(-111) face of bare monoclinic HfO<sub>2</sub>, ordered monolayer of the alcohol C4H10O (R-OH → RO* + H*, R = butyl, H* on a surface anion), 1-molecule cell, 2.29 molecules/nm²
functional: rev-vdW-DF2
remark: this kind of calculation missed its lab check; such changes were mostly too negative
change in work function on coating (the step in the vacuum level, with no band bending): -0.71 eV

pristine Cu(111), ordered monolayer of the phosphonic acid C6H6F9O3P (R-PO(OH)2 → RPO3H* + ½ H2, R = 1H,1H,2H,2H-perfluorohexyl), 2-molecule cell, 3.64 molecules/nm²
functional: optB88-vdW on rev-vdW-DF2 geometries
remark: this kind of calculation missed its lab check; such changes were mostly too negative; noisy by about 0.05 eV
change in work function on coating: 0.48 eV

(0001)-oriented α-Al<sub>2</sub>O<sub>3</sub> with a hydroxylated surface (15.3 bridging OH sites/nm²), ordered monolayer of the silanetriol C4H12O3Si (O-H* + R-Si(OH)3 → O-Si(OH)2R* + H2O, R = butyl), 1-molecule cell, 5.11 molecules/nm²
functional: r²SCAN+rVV10 on rev-vdW-DF2 geometries
remark: this kind of calculation missed its lab check; such changes were mostly too negative; the silanes aren't cross-linked
change in work function on coating (the step in the vacuum level, with no band bending): 1.02 eV

pristine Mo(110), ordered monolayer of the amine C6H7N (R-NH2 → RNH2*, R = phenyl), 1-molecule cell, 3.58 molecules/nm²
functional: r²SCAN+rVV10 on rev-vdW-DF2 geometries
remark: this kind of calculation missed its lab check; such changes were mostly too negative
change in work function on coating: -1.84 eV

pristine W(110), ordered monolayer of the carboxylic acid C9H18O2 (R-COOH → RCOO* + ½ H2, R = octyl), 1-molecule cell, 3.54 molecules/nm²
functional: rev-vdW-DF2
remark: this kind of calculation missed its lab check; such changes were mostly too negative; a carboxylate has bent over, and binds through its carbon too
change in work function on coating: -1.08 eV

bare anatase TiO2(101), ordered monolayer of the thiol C11H22S (R-SH → RS* + H*, R = undec-10-enyl, H* on a surface anion), 3.45 molecules per nm², 2 per cell
functional: optB88-vdW on rev-vdW-DF2 geometries
remark: this kind of calculation missed its lab check; such changes were mostly too negative; protons moved, so the layer isn't quite the equation's product
change in work function on coating (the step in the vacuum level, with no band bending): -1.36 eV